DFT results

Calculations on Cu₂Y₂O₂SeS (P4mm) with r2SCAN shifted to the HSE06 gap yield a real part of the refractive index at 589 nm with the electric field perpendicular to c of 2.74 and a refractive index nc at 589 nm of 2.59.
With DFT (r2SCAN), we obtain for Au₂RhMg₃Y₃ (P6̄2m) a calculated band gap with SOC of 0.00 eV.
With DFT (r2SCAN), we obtain for InCu₄Pd₁₅ (P4/mmm) a first-neighbor distance r(Pd–Cu) of 2.70 Å, a Pd–Pd nearest-neighbor distance of 2.70 Å and a first-neighbor distance r(Pd–In) of 2.75 Å.
Calculations on MnCu₂SiS₄ (I4̄2m) with DFT (r2SCAN) yield a K/G of 2.67, a longitudinal wave velocity of 5.69 km s⁻¹, a sound velocity vT (shear mode) of 2.84 km s⁻¹, a mean sound speed of 3.19 km s⁻¹, a θD of 360 K and an amorphous limit of the lattice thermal conductivity of 0.91 W/m·K.